Calculated properties

Al1 Ga1 In4 N6 (R3), Pb at the In position (site 2 of 2), 1 out of 8; r2SCAN; unit-cell edge length a: 5.952 Å; lattice parameter c: 16.60 Å; average of the 4 shortest interatomic distances from the doping site: 2.351 Å; ΔV$_{atom}$/V$_{atom}$: 1.843 %